Calculated properties

Compound  Symmetry  Case  Method  Computed E$_{gap}$ [eV]  experimental value
Co$_{2}$NiSi$_{3}$(11$\bar{2}$0)  P$\bar{3}$m1  7.8 Å film  AM05  0.0  -
In$_{2}$TiF$_{6}$(010)  C2/m  7.5 Å film  HSEsol  2.9  -
Cd$_{2}$Zn$_{3}$S$_{4}$Se  Imm2  -  optPBE-vdW  1.2  -
Nb3Ru4Cu  I4/mmm  (100) surface, 11.0 Å film  r²SCAN+rVV10+SOC  0.0  -
V$_{2}$MoAu(110)  P4/mmm  4.4 Å film  r²SCAN+D3(BJ)+SOC  0.0  -
In$_{5}$GaTeSe$_{5}$  Cm  isolated sheet, 2 layers  HSE06+D3  1.7  -
HfRuPtSi$_{2}$(100)  I$\bar{4}$m2  7.9 Å film  HSE06 hybrid DFT  0.0  -
Ga$_{2}$AlAsTe$_{3}$(010)  Cm  4.1 Å film  HSE03  2.4  -
Sc3Au2Ga4  C2/m  (001) surface, 14.6 Å film  DFT (PBEsol)  0.0  -
Zr3Ni2Si4  C2/m  (010) surface, 7.8 Å film  HSE12s  0.0  -
La$_{6}$Ag$_{5}$Al(010)  Cmmm  8.0 Å film  HSE06 hybrid DFT  0.0  -
Tl$_{2}$PdClBr$_{3}$  Amm2  -  r2SCAN meta-GGA  1.0  -
Ca$_{3}$Mg$_{4}$Y$_{2}$  P$\bar{3}$m1  -  HISS  0.0  -
CeTi$_{2}$O$_{6}$(11$\bar{2}$0)  P$\bar{3}$1m  5.1 Å film  HSE06 hybrid DFT  3.5  bulk CeTi2O6 (C2/m): band gap = 2.7 eV
Hg$_{2}$Zn$_{3}$Te$_{5}$  Cm  -  HSEsol  1.0  -
CoNi$_{3}$(11$\bar{2}$0)  R$\bar{3}$m  6.1 Å film  r2SCAN meta-GGA  0.0  -